First-principles data

## monoclinic GePt$_2$Si [P2$_1$/m, No. 11], biaxially strained by +1% in the (010) plane
PET-OMat-S (machine-learned potential) results
energy relative to the unstrained cell: 1.453 meV/atom
mean in-plane stress, positive in tension: 1.375 GPa

## orthorhombic Cl$_3$P$_3$Sb$_2$V$_2$ [Pmm2, No. 25], 1 GPa
AM05 results
net moment: 0.37 μB per atom